formula	symmetry	case	functional	density of states within about 0.2 eV of the Fermi energy [states/eV per atom]
orthorhombic MoNiAg2Al6 intermetallic	Amm2, orthorhombic	-3% uniaxial strain along [100]	SCAN	0.323
orthorhombic GeSiC	Ima2, orthorhombic	at 3 GPa	DFT (PBEsol)	0.397